DFT results

r2SCAN+rVV10 predicts that the reaction Si-O + HF → Si-F + H-O of one molecule with one Si-O bond in porous OSG low-k dielectric (SiCOH) with Si:CH3 = 3:2 (represented by Si₂₇C₁₈O₄₅H₅₄) (at one 1.62 Å bond picked as typical, with the attacked Si bonded to 3 O and 1 C, and the leaving O to 2 Si at an angle of 139° to the bond, before the molecule comes) (remark: the glass is a bond-switching model) has a net atomic charge on the attacked Si (Bader) of 3.16 e and a Bader charge q(O) of the leaving atom of -1.64 e.